Calculated properties

Calculations on a (110)-oriented surface of W$_{3}$Mo$_{2}$Ni (space group Amm2, #38) (slab thickness = 7.8 Å) with DFT-PBEsol yield a surface energy σ of 3.26 J/m^2.

Calculations on a (110) thin film of Ti$_{2}$NbSb (about 10 Å thick, orientation given in the ordered crystal's axes, with bismuth in place of the outermost antimony) with DFT-HSE06 yield a calculated bandgap energy of 0.00 eV.

With DFT (LDA), we obtain for Ir$_{3}$Zn$_{2}$ (space group R$\bar{3}$m, #166) an average DOS within approximately ±0.2 eV of the Fermi level of 0.642 states/eV per atom.

With vdW-DF, we obtain for ZnIn$_{2}$Se$_{2}$S$_{2}$ (space group Cmm2, #35) an electron effective mass m* of 0.15 m0.

Calculations on Mn$_{3}$Ge (space group Pm$\bar{3}$m, #221) with PET-OMat-S (machine-learned potential) yield a V/N of 12.2 Å3/atom.

With DFT (LDA), we obtain for a (010)-oriented surface of HfAu$_{5}$ (space group C2/m, #12) (slab thickness = 7.9 Å) (remark: doubtful: it includes the strain energy of another functional's geometry) a surface energy σ of 2.06 J/m^2.

Calculations on Ta2VFe3 (space group P63/mmc) with PET-OMat-S (machine-learned potential) yield a frequency of the lowest Γ-point optical mode (negative values denote imaginary frequencies) of 62.66 cm^-1.

Calculations on a (100)-oriented surface of WRh$_{3}$ (space group Pmmn, #59) (slab thickness = 8.6 Å) with DFT-HSE06 yield a calculated bandgap energy of 0.00 eV.

With DFT-HSE06, we obtain for zirconium at the titanium position in TiCoPtAl (space group I$\bar{4}$m2, #119) (sublattice concentration 1/8) an energy of substitution of 0.37 eV.

With SG4, we obtain for antimony at the tin position (site 1 of 3) in Sn$_{3}$PtS$_{4}$Se$_{4}$ (space group P3m1, #156) (sublattice concentration 1/9) (remark: doubtful: it includes the strain energy of another functional's geometry) an energy of substitution of 0.74 eV.

Calculations on ordered Sn$_{0.25}$Si$_{0.25}$Ge$_{0.5}$ (space group P3m1, #156) with DFT-PBEsol yield an a-axis length of 4.114 Å and a length of lattice vector c of 13.57 Å.

Calculations on a freestanding sheet of ZrSnSe$_{4}$ (space group P2$_{1}$/m, #11) (2-layer slab) with rVV10 yield an energy of cleavage of 0.40 J/m^2.

Calculations on the (110) surface of Y3Au2Ga (space group P4/mmm) (10.0 Å film) with DFT-r2SCAN yield an average DOS within approximately ±0.2 eV of the Fermi level of 0.615 states/eV per atom.

With DFT-HSE06, we obtain for magnesium at the aluminum position (site 1 of 3) in Ga$_{3}$Al$_{3}$P$_{5}$Sb (space group Cm, #8) (sublattice concentration 1/9) an energy of substitution of 0.87 eV.

With DFT (LDA), we obtain for NiGaF$_{6}$ (space group R$\bar{3}$, #148) an average DOS within approximately ±0.4 eV of the Fermi level of 0.414 states/eV per atom, a spin polarisation of the electronic states near the Fermi level of 56.07 % and a maximum site-projected spin moment of 0.754 Bohr magnetons.

With EAM (force field), we obtain for a (10$\bar{1}$1)-oriented surface of Ag$_{2}$Al$_{3}$ (space group R$\bar{3}$m, #166) (slab thickness = 10.2 Å) a surface energy σ of 1.10 J/m^2.